Calculated properties

1. La$_2$RhNi$_8$Al (Cmmm, No. 65), neutral Ni vacancy (V$_\text{Ni}$) (next to 1 Al, 3 La, 7 Ni and 1 Rh), 36-atom simulation cell: DFT-r2SCAN mean outward shift of the defect site's first shell of neighbours -0.005 Å, largest shift of a host atom 0.258 Å